{"formula": "Cr1 Mo2 O6 Ta1", "sg": "R3", "xc": "PBEsol", "remark": "doubtful", "minimum optical phonon frequency ω_min at the Γ point (imaginary modes negative) [cm^-1]": 172.9}
{"formula": "Ag1 Ni4 W1", "sg": "F-43m", "xc": "r²SCAN+rVV10", "V/N [Å³/atom]": 12.0}
{"formula": "BaMg2S3", "sg": "P-3m1", "xc": "r²SCAN", "E_f [eV/atom]": -1.79}
{"formula": "N2 Se1 Zr2", "sg": "P6_3/mmc", "xc": "PET-OMAD-S+D3(BJ) (machine-learned potential)", "V/N [Å³/atom]": 14.6}
{"formula": "Ta2Ni", "sg": "I4/mmm", "xc": "HSE12s", "remark": "without LO-TO splitting", "highest phonon wavenumber at q = 0 (without LO–TO splitting) [cm^-1]": 192}
{"formula": "ScCdInO4", "sg": "R3m", "xc": "MACE-MPA-0 (machine-learned potential)", "single-crystal elastic constant C44 [GPa]": 25.24, "Voigt-Reuss-Hill Poisson ratio ν_VRH": 0.375, "longitudinal wave velocity of the polycrystalline aggregate [km/s]": 5.574, "transverse acoustic velocity vT in polycrystalline form [km/s]": 2.496, "elastic-constant Debye temperature TD [K]": 346.1}
{"formula": "Ag4 Pd3 Pt1", "sg": "C222", "xc": "PET-MAD-S 1.6 (machine-learned potential)", "E_f [eV/atom]": -0.01}
{"formula": "Mn1 Te1", "sg": "Cmc2_1", "measured": "Mn1 Te1 (hexagonal, P63/mmc): optical gap = 1.25 eV (300 K, optical absorption and reflection)", "xc": "PBEsol", "calculated E_gap [eV]": 1.15}
{"formula": "Ag1 Cl4 Li3", "sg": "I-42m", "xc": "MACE-MPA-0 (machine-learned potential)", "minimum optical phonon frequency ω_min at the Γ point (imaginary modes negative) [cm^-1]": 56.61}
{"formula": "Br2 I1 K1", "sg": "P6_3/mmc", "xc": "LDA", "E_f [eV/atom]": -1.21}
{"formula": "Al2 Ge1 Mg1 N4", "sg": "Pm", "xc": "SevenNet-0 (machine-learned potential)", "GH [GPa]": 89.75, "E_VRH [GPa]": 229.9, "Voigt-Reuss-Hill Poisson ratio ν_VRH": 0.281, "longitudinal wave velocity of the polycrystalline aggregate [km/s]": 8.830, "transverse acoustic velocity vT in polycrystalline form [km/s]": 4.874, "elastic-constant Debye temperature TD [K]": 719.1}
{"formula": "As1 Li1 Mg1", "sg": "F-43m", "xc": "LDA", "V/N [Å³/atom]": 18.8}
{"formula": "Ge9 Pb7", "sg": "P3m1", "xc": "LDA", "remark": "doubtful: it includes the strain energy of another functional's geometry", "E_f [eV/atom]": 0.29}
{"formula": "Cd1 Cu1 Pt2", "sg": "P4mm", "xc": "r²SCAN", "λe-ph": 0.243}
{"formula": "Co2 Ni8 Pd1 Pt1", "sg": "C2/m", "xc": "PET-OMat-S (machine-learned potential)", "E_f [eV/atom]": 0.00}
{"formula": "monoclinic Cu2GeS3", "sg": "Cc", "case": "+0.5% biaxial strain in the (010) plane", "xc": "PET-OMat-S (machine-learned potential)", "minimum optical phonon frequency ω_min at the Γ point (imaginary modes negative) [cm^-1]": 59.29}
{"formula": "Fe1 Pt1", "sg": "P4/nmm", "measured": "Fe1 Pt1 (L1_0, P4/mmm): saturation moment per atom = 1.7 μB (approximate value, magnetometry)", "xc": "PBEsol+SOC", "magnetic moment per atom [μ_B/atom]": 1.50}
{"formula": "Cu1 La1 Te1", "sg": "P4/nmm", "xc": "r²SCAN", "minimum optical phonon frequency ω_min at the Γ point (imaginary modes negative) [cm^-1]": -59.23}
{"formula": "Cl2 I1 Mg3 N1", "sg": "Pm", "xc": "HSE06", "remark": "doubtful: it includes the strain energy of another functional's geometry", "E_f [eV/atom]": -1.29}
{"formula": "CaIrRuGe2", "sg": "I-4m2", "xc": "HISS", "minimum optical phonon frequency ω_min at the Γ point (imaginary modes negative) [cm^-1]": 141.0}
{"formula": "Ba4 O1 Se3", "sg": "R-3m", "xc": "PBEsol", "E_f [eV/atom]": -2.11}
{"formula": "AgCu2SbTe4", "sg": "I-42m", "case": "at 4 GPa", "xc": "TASK", "electronic DOS in a window of about ±0.2 eV centered on the Fermi energy [states/eV per atom]": 0.091}
{"formula": "Al1 B6 Hf2", "sg": "P6/mmm", "xc": "r²SCAN", "electrical resistivity at 300 K [μΩ cm]": 8.6}
{"formula": "As1 Bi3 Ga4", "sg": "R3m", "xc": "PBEsol", "remark": "without LO-TO splitting", "highest phonon wavenumber at q = 0 (without LO–TO splitting) [cm^-1]": 232}